First-principles data

Cr_Si in α-quartz silica (space group P3221) (charge -2, spin 2, about C2 symmetry, nucleus: O with 2 Si at 1.59 to 1.64 Å, 4.34 Å from the atom with the most spin, mean of 2 alike) was studied in HSE06 hybrid DFT, where its ¹⁷O A-tensor eigenvalue of smallest magnitude equals -0.42 MHz, its oxygen-17 hyperfine interaction tensor eigenvalue with the middle absolute value equals -0.45 MHz, its ¹⁷O A-tensor eigenvalue of largest magnitude equals -0.94 MHz and its core-polarisation term of the isotropic ¹⁷O HFCC equals 0.03 MHz. Within HSE06 hybrid DFT, Ti on Hf's site next to a vacancy of O in monoclinic HfO2 (space group P21/c) (charge -1, spin 1/2, on the O site with 3 Hf at a mean 2.08 Å, about C1 symmetry, nucleus: O with 2 Hf at 2.02 to 2.09 Å and 1 Ti at 2.04 Å, 2.04 Å from the atom with the most spin) is found to have a ¹⁷O A-tensor eigenvalue of smallest magnitude of 3.28 MHz, an oxygen-17 hyperfine interaction tensor eigenvalue with the middle absolute value of 7.40 MHz, a ¹⁷O A-tensor eigenvalue of largest magnitude of 8.18 MHz and a core-polarisation term of the isotropic ¹⁷O HFCC of -0.52 MHz.